DFT results

formula  symmetry  system  method  remark  result
Zr4TiNbN6  P3m1  neutral N vacancy (site 5 of 6), 48-atom cell  r2SCAN  -  density of electronic states g(E) within roughly 0.4 eV on either side of the Fermi level 0.365 states/eV per atom
barium vanadium oxide BaV2O6  C2/m  neutral vanadium vacancy defect (Va(V)), 27-atom cell  DD-r2SCANH  doubtful  calculated largest eigenvalue gap in the neighborhood of the Fermi level 2.262 eV
titanium tantalum niobium carbide TiTa2NbC4  P4mm  (110) surface plane, 11.0 Å film  HSEsol  -  density of electronic states g(E) within roughly 0.2 eV on either side of the Fermi level 0.278 states/eV per atom
MgZn2S2Se  Imm2  (010) surface, 11.8 Å film  HSEsol  -  E_vac − E_CBM 3.5 eV
iron bismuth fluoride FeBi2F8  C2/m  -  HISS  -  calculated bandgap energy 4.3 eV
intermetallic MnAu3  -  (0001) thin film, about 9 Å thick, with Pd for the outermost Au  r2SCAN  -  E_vac − EF 4.7 eV
As2Te3  -  neutral As-on-Te antisite (AsTe) (6-fold site) in a sheet, 35-atom cell  WC  -  E_vac − EF 4.9 eV
Mg2Cd4S2Te3Se  C2  -  LDA  -  ΔHf -0.6 eV/atom
indium gallium nitride In2GaN3  P31m  neutral N vacancy defect (VN) (next to 1 Ga and 3 In), 36-atom cell  r2SCAN  -  average outward displacement of the defect's nearest neighbors -0.055 angstrom; greatest distance moved by any host atom 0.208 angstrom
Ag2CuPS4  I-4  (100) surface plane, 5.5 Å film  PBEsol  -  E_vac − E_CBM 3.7 eV
φ-Mn3Al10  -  Ag on the Mn site (AgMn), 1 in 6  PBEsol+DMFT  -  highest long-lived on-site d-electron moment in the paramagnetic (PM) phase 0.865 Bohr magnetons; largest instantaneous d-shell moment m_inst 2.072 Bohr magnetons
molybdenum nickel silicide MoNi2Si3  Pmc21  -  PBEsol  -  volume per atom 13 Å³ per atom